DFT results

Formula & Symmetry & Case & Method & Remark & ΔE$_{sub}$ [eV] \\
\hline
CuNb$_2$CS$_2$ & #156 & niobium-site tungsten (3-fold site), 1 in every 8 substituted & BEEF-vdW & doubtful: it includes the strain energy of another functional's geometry & 1.80 \\
monoclinic BaLiPO$_4$ & - & phosphorus-site silicon, 1 in every 6 substituted & PET-OMat-S+D3(BJ) (machine-learned potential) & - & 1.17 \\
Al$_2$Ga$_3$InAs$_6$ & #1 & arsenic-site silicon (site 6 of 6), 1 in every 12 substituted & rSCAN & doubtful: it includes the strain energy of another functional's geometry & 2.14 \\
ordered Mg$_{0.5}$Cd$_{0.5}$Se & #115 & selenium-site phosphorus, 1 in every 16 substituted & rMS-RPBEl & doubtful: it includes the strain energy of another functional's geometry & 2.61 \\
ZrHf$_2$C$_2$ & #166 & zirconium-site scandium, 1 in every 7 substituted & PET-MAD-S 1.6 (machine-learned potential) & - & 0.50 \\
ordered Mg$_2$IrGe$_{0.5}$Si$_{0.5}$ & #187 & germanium-site gallium, 1 in every 4 substituted & r2SCAN+SOC & - & 0.08 \\
ScAlN2 & Pm & P substituting for N (site 3 of 6), 1 in 12 & GGA-PBEsol & - & 4.29 \\
MoTaN & #129 & tantalum-site antimony, 1 in every 8 substituted & HSE & - & 5.37 \\